1. bare RuAl(110), Cl atom (bonded to Al and 2 Ru of the surface) of reacted SiH3Cl (split into SiH (on Ru), 2 × H (on Ru) and Cl (on Al and Ru)), coverage 1.00 per nm²: r2SCAN ΔSCF on r2SCAN+rVV10 geometries (remark: not checked against measurements; other products may be lower) ΔBE(Cl 2p3/2) vs. Cl bonded to Si in SiH3Cl(g) (adsorbate-free surface work function Φ added) -2.66 eV, Cl 2p3/2 CLS in the initial-state approximation, relative to Cl bonded to Si in gas-phase SiH3Cl, after addition of the adsorbate-free slab's work function 0.90 eV, final-state component ΔE_final of the Cl 2p3/2 shift from Cl bonded to Si in SiH3Cl gas, after addition of the work function of the surface without adsorbate -3.56 eV
2. Mo(CH3C(CH2)(CH3)N)((CH3)3CN) adsorbed on Mo(111): r2SCAN+rVV10//rev-vdW-DF2 (remark: the same calculation in rev-vdW-DF2 missed its lab check) formation energy relative to Mo(s), CH4(g), NH3(g) and H2(g) 2.95 eV
3. 2H-WSe2 (P63/mmc, #194), B substituting for Se: r2SCAN+rVV10 with HSE06 band edges 0–0 transition energy for electron capture starting from charge state 0 1.20 eV, Franck-Condon shift dFC for capture of an electron by a center of charge 0 0.10 eV, average vibrational quantum for electron capture by a centre of charge 0 45 meV, lower bound on the Huang–Rhys factor S for electron capture in charge state 0 2.2, configuration-coordinate crossing-point barrier for electron capture by the 0 charge state 3.03 eV, photoluminescence linewidth at 300 K for recombination of a conduction-band electron with the defect in charge state 0 0.19 eV
4. the transition state of the gas-phase ligand exchange IrCl3 + Zn(C2H5)2 → Ir(C2H5)Cl2 + Zn(C2H5)Cl, triplet path: ωB97X-D3(BJ) magnitude of the imaginary wavenumber 62 1/cm, sum of Hirshfeld atomic charges Σq over the fragment from reactant 1 -0.45 e, net spin population (α − β) on the first reactant moiety 1.95
5. α-cristobalite SiO2(101) with 4.9 single silanols per nm², etch step (*O)3SiCl + HCl(g) → (*O)2SiCl2 + *OH (HCl breaking the Si-O back bond), 1.63 nm² cell: HSE06-D3(BJ)//r2SCAN+rVV10 (remark: r2SCAN+rVV10 missed its lab check on barriers) activation energy from the adsorbed state 1.72 eV, ΔE‡ measured from the separated reactants 1.36 eV, reverse barrier 0.47 eV
6. appearance of Br⁺ from gaseous BHBr under electron impact (co-products: BH + 2 e⁻): B2GP-PLYP-D3(BJ)//ωB97X-D3(BJ) (remark: not checked against measurements) thermochemical onset at 0 K 15.38 eV
7. intact Ga–O bond near the amorphous Al2O3/amorphous InGaZnO4 interface, 2.3 Å into the amorphous InGaZnO4 from interface 1, total charge 0, reaction: among the atoms of Ga-O + H2, a step that breaks Ga-O, In-O, In-O, In-O, Zn-O, Zn-O, Zn-O, O-Al and H-H and forms In-O, In-O, Zn-O, Zn-H, Zn-O, O-H and O-Al: RPBE (remark: one path at one site in one model; a more direct path may be much lower; may include a change elsewhere in the stack; not checked against measurements) Ea,fwd 1.07 eV, reverse barrier 0.15 eV
8. wz-ZnO with Ti and compensating vacancies on 2.08% and 2.08% of the cation lattice sites, respectively, cell and ions relaxed to zero stress, single Zn46TiO48 SQS cell: r2SCAN+rVV10 (remark: not checked against measurements) open-circuit LA velocity along c, vL^D 6.30 km s⁻¹
9. SiHF2 adsorbed on the TiSi2 (131) facet terminated by silicon and titanium (C54 structure, a axis shortest, c axis longest): r2SCAN+rVV10//rev-vdW-DF2 (remark: the same calculation in rev-vdW-DF2 missed its lab check) formation energy referenced to gas-phase HF, SiH4 and H2 -4.28 eV
10. reaction between surface-bound MoCl2 and one hydrogen adatom that leaves MoCl and HCl adsorbed on the Si-terminated (10-11) face of hexagonal MoSi2: rev-vdW-DF2 (remark: the saddle is only one stage's, and another may be higher; the path may not begin at the reactant's pose; DFT didn't follow the whole path) d(Mo–Cl) at the transition state for the bond being cleaved 2.67 Å, Cl–H distance in the transition state, forming bond 1.51 Å, absolute value of the transition-state imaginary frequency, frozen slab 472 1/cm, net Bader charge of the adsorbate at the transition state -0.19 e, ΔZPE‡ (forward) -0.09 eV
11. an As dangling bond (backed by one Al, one Ga and one In) near the interface of Al2O3 on As-terminated In0.5Ga0.5As(001), 1.1 Å into the In0.5Ga0.5As from interface 1, the upper As-terminated (001) face of In0.5Ga0.5As against Al2O3, total charge 0, reaction: As-H → bare As + H on a nearby anion: HSE06 + transition-state theory with a kT/h prefactor (remark: one path at one site in one model; not checked against measurements) log10 of the ZPE-corrected forward rate constant in s⁻¹ at 125 °C 3.2, log10 of the ZPE-corrected forward rate constant in s⁻¹ at 400 °C 7.4
12. orthorhombic Hf0.5Zr0.5O2 capacitor with W(001) electrodes, W atom (bonded to 14 W at 2.70 to 3.25 Å; 3.1 Å into the electrode from the electrode's outer plane that the polarization points away from) in a stack: r2SCAN (remark: one small model of the interface) net atomic charge of W from Bader analysis of the ground state 0.02 e